the reaction 5/2 Mo(s) + CO(g) → Mo2C(s) + 1/2 MoO2(s) was studied in rev-vdW-DF2 (remark: not checked against measurements), where its electronic energy change of the reaction, ΔE equals -2.99 eV, its reaction free energy ΔG(T = 200 °C, p_i = 1 bar for each gas) equals -2.08 eV, its reaction free energy ΔG(T = 300 °C, p_i = 1 bar for each gas) equals -1.90 eV and its reaction free energy ΔG(T = 400 °C, p_i = 1 bar for each gas) equals -1.72 eV. Within PBE0-D3(BJ) on r2SCAN+rVV10 geometries, the reaction Si-O + HCl → Si-Cl + H-O of one molecule with one Si-O bond in phosphosilicate glass (P/Si molar ratio 0.125, simulated as Si32P4O74) (attack on the Si of an SiO4 unit at one 1.63 Å bond chosen for a low saddle point, leaving O shared by 2 Si with a bridging angle of 127°) (remark: barely checked against measurements; the glass is a bond-switching model; probably about 0.2 eV too low, to judge by coupled cluster on molecules) is found to have a relative TS energy ΔE_TS (w.r.t. the gas-phase reactant and guest-free glass) of 0.64 eV and an activation energy relative to the molecule's lowest-energy state next to the bond of 1.00 eV. Within rev-vdW-DF2//r2SCAN+rVV10, the reaction N-H* + HfI4 → N-HfI3* + HI on OH- and NH-terminated β-Si3N4(0001) (6.0 OH/nm², 6.0 NH/nm²) (simulation cell cross-section 1.50 nm²) (remark: r2SCAN+rVV10 missed its lab check on barriers; other bonds change too; the saddle may be that of another motion; the slab has a lower form) is found to have a ΔE‡ relative to the separated reactants of 0.93 eV. Within scalar-relativistic r2SCAN, an isolated pair of neutral Cu and Rb atoms (lowest electronic state found, the interaction energy over the bare nuclei's repulsion) (remark: not checked against measurements) is found to have a screening function φ(2 Å) of 4.92e-05, a screening function φ(2.2 Å) of -9.57e-05 and a screening function φ(2.4 Å) of -0.000193.